Calculated properties

Compound & Symmetry & Case & Functional & ¹⁷O isotropic hyperfine coupling constant [MHz] & ¹⁷O axial hyperfine parameter b with A∥ = a + 2b [MHz] & ¹⁷O quadrupole coupling constant [MHz] & Atomic spin population (Voronoi partitioning) [electrons] \\
\hline
alpha-quartz SiO2 & P3221 & C on O's site next to Ge on Si's site, charge 0, spin 1, about C1 symmetry, nucleus: O with 2 Si at 1.61 to 1.62 Å, 2.78 Å from the atom with the most spin & DD-PBE0 on HSE06 geometries & -2.49 & -2.17 & -5.29 & 0.027 \\